Simulation summary

HISS run on Cd2O4Si [I4/mmm] (remark: without LO-TO splitting) finished: ω_max(Γ) = 808 cm⁻¹
DD-r2SCANH run on ordered In0.5Al0.5N [Pmn2_1], +1.6% strain along the [010] axis, no transverse cell relaxation finished: theoretical VBM–CBM gap = 2.4 eV [experiment: In0.5Al0.5N (alloy, wurtzite, P63mc): optical gap = 2.56 eV (film, sputtered on sapphire, degenerate n-type 10^20-10^21 cm-3, Burstein-Moss shifted)]
DFT-PBEsol run on Y2Ag2Se3S [Cm], at 2 GPa (remark: without LO-TO splitting) finished: ω_max(Γ) = 287 cm⁻¹
PBEsol+U run on CaNi3 [R-3m] finished: atomic volume = 16 A^3/atom
DFT-r2SCAN run on Al2CuLiSeTe3 [P1] finished: hole effective mass (harmonic mean over directions) = 0.484 m_e, highest Γ-point phonon frequency of the simulation cell = 363.8 cm⁻¹, formation energy referenced to the C2 phases of Cu2Al2SeTe3 and Li2Al2SeTe3 = 8.366 meV per atom
DFT-r2SCAN run on ordered In0.75Al0.25Sb [I-42m] finished: theoretical VBM–CBM gap = 0.5 eV
DFT-r2SCAN run on SnSi4C5 [Imm2] (remark: without LO-TO splitting) finished: ω_max(Γ) = 876 cm⁻¹
HISS run on mohite (Cu2S3Sn), -0.5% [001] uniaxial strain finished: theoretical VBM–CBM gap = 1.4 eV